DFT results

Q: What does r2SCAN meta-GGA give for the Sn_Pb defect in orthorhombic lead zirconate (Wyckoff site 4g, coordinated by 4 O atoms, average bond length 2.50 Å)?
A: The net atomic charge of Sn from Bader analysis, defect charge state -4 is -0.18 e.